Computed values

CoWP2 (P63/mmc, hexagonal)
functional: PET-OMat-S (machine-learned potential)
volume: 13.2 Å^3/atom

Ag3Cl2At (Imm2, orthorhombic)
functional: PBEsol
remark: doubtful: it relaxed to a cell whose proportions differ from the given one's by over 8%
mh* (harmonic average over directions): 0.368 m0

YAgGa (P-6m2)
functional: PET-OMAD-S (machine-learned potential)
bulk modulus B0: 77 GPa

monoclinic Cu2SnS3, at 9 GPa
functional: r2SCAN
lowest ω_opt(Γ) (< 0 if imaginary): 45.24 cm⁻¹

ordered WSi0.75Ge0.25 (C2/m, monoclinic)
functional: PBEsol
remark: doubtful: it relaxed to a cell whose proportions differ from the given one's by over 8%
calculated bandgap energy: 0.00 eV

ordered AlAs0.8Sb0.2 (R3m, rhombohedral)
functional: PET-OMAD-S (machine-learned potential)
Hill-averaged shear modulus GH: 33.32 GPa
Young's modulus (Voigt–Reuss–Hill average): 84.80 GPa
stiffness matrix element C11: 110.3 GPa
stiffness matrix element C12: 39.52 GPa
stiffness matrix element C13: 33.70 GPa
stiffness matrix element C33: 125.0 GPa

ordered Cu2Te0.5Se2.5 (I4/m, tetragonal)
functional: SevenNet-l3i5 (machine-learned potential)
stiffness matrix element C44: 18.10 GPa
isotropic Poisson ratio (VRH): 0.351
polycrystalline longitudinal sound velocity: 4.030 km s⁻¹
S-wave velocity of the polycrystalline material: 1.932 km s⁻¹
Debye temperature derived from elastic moduli: 243.7 K

Ga2Si2S3O3 (P1, triclinic)
functional: SevenNet-0 (machine-learned potential)
E_f: -1.23 eV/atom

RuPdGa2 (Fm-3m, cubic)
functional: PBEsol+SOC
near-Fermi-level density of states (DOS, window half-width ≈ 0.2 eV): 0.434 states/eV per atom
avg. Fermi velocity vF: 4.844 10⁵ m/s

Ca3ZnAg2 (P4/mmm, tetragonal)
functional: HSE06
volume: 26.1 Å^3/atom

CsKS (R-3m, rhombohedral)
functional: HSE06
calculated minimum direct band gap: 3.248 eV

Sr2ZnCuO4 (Amm2, orthorhombic)
functional: r2SCAN
E_f: -2.04 eV/atom

thortveitite-type In2Ge2O7, +1.5% biaxial strain in the (001) plane
functional: r2SCAN
remark: without LO-TO splitting
highest phonon wavenumber at q = 0 (without LO–TO splitting): 1007 cm⁻¹

RhPt3B4 (C222, orthorhombic)
functional: PET-OMat-S (machine-learned potential)
remark: doubtful: the cell and its end members may not have kept one structure
energy relative to the composition-weighted average of PtB and RhB in their I4/mmm forms: -21.91 meV atom⁻¹

Mg2LaPtGa (I4mm, tetragonal)
functional: PBEsol
unit cell dimension a: 4.188 angstrom
c-axis length: 12.32 angstrom
calculated density: 6.955 g/cm3
average nearest-neighbor distance ⟨dNN⟩: 2.748 angstrom

In2MnZnF6 (Fm-3m, cubic), +2% biaxial strain in the (110) plane, other dimensions held
functional: HSE06
maximum atom-resolved spin moment: 4.507 Bohr magnetons
strain-induced change in total energy: 5.620 meV atom⁻¹
average in-plane normal stress (+ tensile, − compressive): 2.864 GPa

ordered GaP0.8Sb0.2 (I-4m2, tetragonal), on the lattice of Ga5As4Sb
functional: PBEsol
calculated bandgap energy: 0.23 eV

KRhS2 (R-3m)
functional: PBEsol
lowest ω_opt(Γ) (< 0 if imaginary): 113.6 cm⁻¹

Ag4InSn3Sb4 (Pm, monoclinic)
functional: HSE06
volume: 24.4 Å^3/atom

SrY3Zn2 (P4/mmm, tetragonal)
functional: PET-OMAD-S (machine-learned potential)
stiffness matrix element C44: 24.81 GPa
isotropic Poisson ratio (VRH): 0.248
polycrystalline longitudinal sound velocity: 3.669 km s⁻¹
S-wave velocity of the polycrystalline material: 2.124 km s⁻¹
Debye temperature derived from elastic moduli: 232.6 K

ordered SnSe0.25S0.75 (Cm, monoclinic)
functional: r2SCAN
volume: 31.5 Å^3/atom

Rh2ZnAl (P4/mmm, tetragonal)
functional: HSE06
remark: without LO-TO splitting
highest phonon wavenumber at q = 0 (without LO–TO splitting): 349 cm⁻¹

rhombohedral Bi2Te3, +1.5% uniaxial strain along [11-20]
functional: GFN1-xTB (tight binding)
lowest ω_opt(Γ) (< 0 if imaginary): 45.66 cm⁻¹

Nb3VP4 (P3m1, trigonal)
functional: PBEsol
remark: without LO-TO splitting
highest phonon wavenumber at q = 0 (without LO–TO splitting): 417 cm⁻¹